Computed values

CSe2 in P42/mnm
functional: B3LYP
remark: doubtful: it includes the strain energy of another functional's geometry
E − E(Pnma): 2.93 meV atom⁻¹

HgCl<sub>2</sub> (mercury dichloride) in P-3m1
functional: r²SCAN+D3(BJ)
remark: doubtful: two programs disagree under rev-vdW-DF2
E − E(Pnma): 32.18 meV atom⁻¹

rock-salt mercury oxide
functional: HSE06+D3(BJ)
remark: doubtful: it includes the strain energy of another functional's geometry
E − E(Pnma): 138.5 meV atom⁻¹

CsPbBr3 in I4/mcm
functional: TPSS
remark: doubtful: it includes the strain energy of another functional's geometry
E − E(Pnma): -2.68 meV atom⁻¹